DFT results

| Crystal | Symmetry | System | Method | Remark | Seebeck coefficient α for a doping density of 1e+18/cm³ at 300 K [μV/K] | Seebeck coefficient α for a doping density of 1e+19/cm³ at 300 K [μV/K] | Seebeck coefficient α for a doping density of 1e+20/cm³ at 300 K [μV/K] | Seebeck coefficient α for a doping density of 1e+21/cm³ at 300 K [μV/K] |
|---|---|---|---|---|---|---|---|---|
| VHgAgO₄ | C2, #5 | electrons | HSE06 + SOC | - | -534 | -337 | -156 | -50 |
| Ga₆Sr₅O₁₄ | P2₁/c, #14 | holes | HSE06 + SOC | The holes are so heavy that they may hop rather than move in bands, which the calculation assumes | 732 | 533 | 334 | 131 |
| CsAlSiO4 | Pna21 | holes | HSE06 + SOC | - | 726 | 528 | 334 | 158 |
| NbInSrBaO₆ | F4̄3m, #216 | electrons | HSE06 + SOC | - | -763 | -565 | -368 | -177 |